PBEsol run on PdNiGeSi (space group Pmn21) finished: lattice constant a = 3.448 angstrom, cell length b = 5.451 angstrom, unit-cell edge length c = 5.912 angstrom, density = 7.945 g/cm^3, mean nearest-neighbour distance = 2.361 angstrom, shortest interatomic contact = 2.323 angstrom